{"compound": "cubic Cs2AgSbBr6", "method": "PET-OMat-S (machine-learned potential)", "volume per atom [Å³/atom]": 36.8}
{"compound": "Pb4SSe3", "space_group": "Pmm2", "system": "Pmm2 starting configuration", "method": "rev-vdW-DF2", "volume per atom [Å³/atom]": 28.7}